We ran DFT (r2SCAN) on ScGa$_3$O$_6$ (#146) and found that its m$_e$* is 0.33 m_0.